Simulation summary

formula, symmetry, system, functional, defect formation energy [eV]
X2-Sc2SiO5, #15, "neutral Vac_Sc, scandium-rich environment", r2SCAN, 13.5
Mn3N, P6322, "neutral N vacancy, N-rich", r2SCAN, 1.2
Hf2YN4, #122, "neutral Vac_N, nitrogen-rich environment", r2SCAN, -1.2
CuLa3O2S3, #62, "neutral Vac_Cu, copper-rich environment", r2SCAN, 0.8